Computed values

Q: What does BEEF-vdW give for monoclinic Mn3Pd4 in C2/m (remark: not the ground state)?
A: The average volume per atom is 15.8 Å3/atom.

Q: What does LAK give for tetragonal Na4O5U in I4/m (uniaxial [001] strain of +2.25%)?
A: The calculated lowest direct band-gap energy E_dir is 2.521 eV.

Task: estimate the LAK result for hexagonal Al3CoHf3NiPd in P-6.
Answer: density of states N(E) averaged over approximately EF ± 0.2 eV 0.342 states/eV per atom

Task: estimate the r²SCAN result for cubic Be4FePb in F-43m.
Answer: K0 130 GPa

Q: What does PBEsol+DMFT give for rhombohedral CoCu2Ti4 in R-3m (constrained to the CoCu2Al4 lattice)?
A: The long-time d-shell moment in the paramagnet (maximum over sites) is 0.190 Bohr magnetons, the largest instantaneous d-shell moment m_inst is 1.670 Bohr magnetons and the mass enhancement m*/m is 1.203.

Task: estimate the HSE result for cubic Al2La6NO in Fm-3m (-3% equibiaxial strain in (110)) (remark: doubtful).
Answer: density of states N(E) averaged over approximately EF ± 0.2 eV 0.368 states/eV per atom

Q: What does GGA-PBEsol give for cubic AlFeOsTi in F-43m (+3.6% biaxial (001) strain at constant perpendicular cell length)?
A: The average distance from each atom to its closest neighbor is 2.634 Å, the minimum first-shell coordination distance d_min of Os is 2.634 Å and the distance from osmium to the furthest atom in its first coordination sphere is 2.634 Å.

Q: What does r²SCAN give for BaHOI in P63mc?
A: The CBM effective mass is 0.37 m0.